{"compound": "Hf2Fe2Ir2InGa", "space_group": "P-4m2", "method": "GGA-PBEsol", "reflectance (589 nm) [%]": 54.31, "n(589 nm)": 4.270, "extinction coefficient κ (λ = 589 nm)": 3.099, "n(193 nm)": 1.786, "extinction coefficient κ (λ = 193 nm)": 2.372}
{"compound": "MoReTe4", "space_group": "Pmmn", "method": "TM", "remark": "doubtful: it includes the strain energy of another functional's geometry", "ΔE_f [eV atom⁻¹]": -0.1}
{"compound": "Pd2BiTe3", "space_group": "P-3m1", "method": "r²SCAN", "volume [A^3/atom]": 26}
{"compound": "CaSn2Se3", "space_group": "P-3m1", "method": "DFT-LDA", "remark": "doubtful: the gap is so narrow that the bands may be inverted", "electron band mass [m₀]": 0.14}